Calculated properties

We ran r²SCAN on NaKIn2O2 [Cm] and found that its average of the 3 shortest interatomic distances from the Na site is 2.504 Å.